Calculated properties

Formula & Symmetry & Case & Theory & Result \\
\hline
indium phosphide (InP) & #216 & ordered alloy with Te substituting for 1 of 8 P atoms, F-43m In8P7Te cell, zero net charge, [111] tensile loading, transverse and shear stresses relaxed & r2SCAN meta-GGA & volumetric strain at a tensile strain of 1% 0.4 %; volumetric strain at a tensile strain of 2.5% 1.0 %; volumetric strain at a tensile strain of 5% 2.2 %; volumetric strain at a tensile strain of 7.5% 3.5 %; volumetric strain at a tensile strain of 10% 5.1 %; volumetric strain at a tensile strain of 12.5% 6.7 % \\
titanium trialuminide (TiAl3) & #139 & D0₂₂, ideal tension in [001], relaxed transverse and shear stresses & r2SCAN meta-GGA & volumetric strain at a tensile strain of 15% 12.1 %; volumetric strain at a tensile strain of 17.5% 14.4 %; volumetric strain at a tensile strain of 20% 16.7 % \\